First-principles data

The point defect Au_i in zinc-blende BAs was studied in DD-RSH-CAM (remark: a lower state may be missing; a charge may not be stable; this method missed its lab check on levels), where its zero-phonon line for hole capture in charge state 0 equals 1.35 eV.

The point defect Cr_i in cubic ordered ZnSe0.25S0.75 (space group P-43m, No. 215) (alloy with an ordered atomic arrangement) was studied in DD-RSH-CAM (remark: a lower state may be missing; this method missed its lab check on levels), where its 0–0 transition energy for electron capture starting from charge state +2 equals 1.91 eV, its Franck–Condon relaxation energy on electron trapping by the +2 charge state equals 0.43 eV, its emission maximum assuming radiative electron capture by a center of charge +2 equals 1.48 eV and its emission FWHM at 300 K for electron capture in charge state +2 equals 0.37 eV.

Within HSE06, the point defect Ce_Al in monoclinic ordered Sc0.125Al0.875N (space group Cm, No. 8) (ordered alloy, Wyckoff position 2a, coordinated by 4 N at an average distance of 1.91 Å) (remark: not checked against measurements) is found to have a 0–0 transition energy for electron capture starting from charge state +1 of 2.85 eV, a Franck–Condon relaxation energy on electron trapping by the +1 charge state of 0.70 eV, a mean phonon energy of the q → q − 1 electron-capture transition with q = +1 of 81 meV, a lower limit of the Huang-Rhys parameter for electron capture at q = +1 of 8.7, a classical nonradiative multiphonon (NMP) barrier for electron capture in charge state +1 of 1.64 eV and an emission maximum assuming radiative electron capture by a center of charge +1 of 2.15 eV.

Li on Al's site in zinc-blende AlP (space group F-43m) was studied in DD-RSH-CAM (remark: a charge may not be stable), where its 0–0 transition energy for electron capture starting from charge state -1 equals 1.45 eV, its Franck–Condon relaxation energy on electron trapping by the -1 charge state equals 0.34 eV, its mean phonon energy of the q → q − 1 electron-capture transition with q = -1 equals 42 meV, its lower limit of the Huang-Rhys parameter for electron capture at q = -1 equals 8.2, its classical nonradiative multiphonon (NMP) barrier for electron capture in charge state -1 equals 0.88 eV and its emission maximum assuming radiative electron capture by a center of charge -1 equals 1.10 eV.

The point defect Pd_Ta in B-Ta2O5 was studied in HSE06, where its zero-phonon line for hole capture in charge state -2 equals 2.52 eV, its relaxation energy for hole capture in charge state -2 equals 1.12 eV, its average phonon energy for hole capture in charge state -2 equals 75 meV, its Huang–Rhys factor S (lower bound, hole capture, q = -2) equals 14.9, its classical activation energy for non-radiative capture of a hole by the defect with charge -2 equals 0.44 eV and its PL peak position for radiative hole capture by the -2 charge state equals 1.40 eV.

Interstitial Fe in MgZn3Se4 (space group P-43m) (an ordered alloy) was studied in DD-RSH-CAM (remark: a lower state may be missing; this method missed its lab check on levels), where its zero-phonon line for hole capture in charge state +1 equals 2.46 eV, its relaxation energy for hole capture in charge state +1 equals 0.74 eV, its PL peak position for radiative hole capture by the +1 charge state equals 1.72 eV and its 300 K emission peak width (FWHM) for capture of a VBM hole by the +1 charge state equals 0.48 eV.

Within DD-RSH-CAM, vanadium incorporated on the Al sublattice in normal spinel MgAl2O4 (remark: this method missed its lab check on levels) is found to have a 0–0 transition energy for electron capture starting from charge state +1 of 5.78 eV, a Franck–Condon relaxation energy on electron trapping by the +1 charge state of 1.31 eV, a mean phonon energy of the q → q − 1 electron-capture transition with q = +1 of 92 meV, a lower limit of the Huang-Rhys parameter for electron capture at q = +1 of 14.3, a classical nonradiative multiphonon (NMP) barrier for electron capture in charge state +1 of 3.80 eV and an emission maximum assuming radiative electron capture by a center of charge +1 of 4.47 eV.

Pt on B's site in BN (space group F-43m) was studied in HSE06, where its zero-phonon line for hole capture in charge state -1 equals 3.56 eV, its relaxation energy for hole capture in charge state -1 equals 0.51 eV, its average phonon energy for hole capture in charge state -1 equals 118 meV, its Huang–Rhys factor S (lower bound, hole capture, q = -1) equals 4.3, its classical activation energy for non-radiative capture of a hole by the defect with charge -1 equals 4.54 eV and its PL peak position for radiative hole capture by the -1 charge state equals 3.05 eV.

Within DD-RSH-CAM, the point defect Pt_Hf in ordered Hf0.5Zr0.5O2 (space group P2_1, No. 4) (alloy with an ordered atomic arrangement) is found to have a zero-phonon line for hole capture in charge state -1 of 3.40 eV, a relaxation energy for hole capture in charge state -1 of 1.66 eV, an average phonon energy for hole capture in charge state -1 of 50 meV, a Huang–Rhys factor S (lower bound, hole capture, q = -1) of 33.4, a classical activation energy for non-radiative capture of a hole by the defect with charge -1 of 0.46 eV and a PL peak position for radiative hole capture by the -1 charge state of 1.74 eV.

The point defect Br_Sb in cubic ordered AlSb0.125As0.875 (space group F-43m, No. 216) (alloy with an ordered atomic arrangement) was studied in r2SCAN with HSE06 band edges, where its zero-phonon line for hole capture in charge state 0 equals 1.29 eV, its relaxation energy for hole capture in charge state 0 equals 0.21 eV, its average phonon energy for hole capture in charge state 0 equals 40 meV, its classical activation energy for non-radiative capture of a hole by the defect with charge 0 equals 1.38 eV and its 300 K emission peak width (FWHM) for capture of a VBM hole by the 0 charge state equals 0.27 eV.

Cu on Cd's site in Mg3CdTe4 (space group P-43m) (an ordered alloy) was studied in DD-RSH-CAM (remark: a charge may not be stable; this method missed its lab check on levels), where its 0–0 transition energy for electron capture starting from charge state 0 equals 1.78 eV, its Franck–Condon relaxation energy on electron trapping by the 0 charge state equals 0.23 eV, its mean phonon energy of the q → q − 1 electron-capture transition with q = 0 equals 28 meV, its lower limit of the Huang-Rhys parameter for electron capture at q = 0 equals 8.2, its classical nonradiative multiphonon (NMP) barrier for electron capture in charge state 0 equals 2.61 eV and its emission maximum assuming radiative electron capture by a center of charge 0 equals 1.55 eV.

Pd on In's site in In3AlAs4 (space group P-43m) (an ordered alloy) was studied in DD-RSH-CAM, where its 0–0 transition energy for electron capture starting from charge state 0 equals 0.61 eV, its Franck–Condon relaxation energy on electron trapping by the 0 charge state equals 0.16 eV, its mean phonon energy of the q → q − 1 electron-capture transition with q = 0 equals 24 meV, its lower limit of the Huang-Rhys parameter for electron capture at q = 0 equals 6.6, its classical nonradiative multiphonon (NMP) barrier for electron capture in charge state 0 equals 0.33 eV and its emission maximum assuming radiative electron capture by a center of charge 0 equals 0.45 eV.

Fe on Zn's site in MgZnO2 (space group Pmc21) (an ordered alloy) was studied in HSE06 (remark: this method missed its lab check on levels), where its zero-phonon line for hole capture in charge state 0 equals 2.99 eV, its relaxation energy for hole capture in charge state 0 equals 1.08 eV, its average phonon energy for hole capture in charge state 0 equals 70 meV, its Huang–Rhys factor S (lower bound, hole capture, q = 0) equals 15.4, its classical activation energy for non-radiative capture of a hole by the defect with charge 0 equals 0.84 eV and its PL peak position for radiative hole capture by the 0 charge state equals 1.91 eV.

Cd on C's site in Si2CN4 (space group Aea2) was studied in HSE06, where its 0–0 transition energy for electron capture starting from charge state +1 equals 4.20 eV, its Franck–Condon relaxation energy on electron trapping by the +1 charge state equals 2.04 eV, its emission maximum assuming radiative electron capture by a center of charge +1 equals 2.15 eV and its emission FWHM at 300 K for electron capture in charge state +1 equals 0.84 eV.